r2SCAN gives LaPt₄Al₃ [R-3m, #166] an enthalpy of formation of -1.17 eV atom⁻¹.